Crystal & Case & Method & Longest Ni-C bond length in the adsorbate [Å] & Maximum C–C bond distance in the adsorbate [Å] \\
\hline
Ni(CH2CHCH2)Cp adsorbed on Al/Ni-terminated NiAl(110) precovered with 0.6 Ni(Cp) per nm² & supercell area of 1.64 nm² & rev-vdW-DF2 & 2.19 & 1.44 \\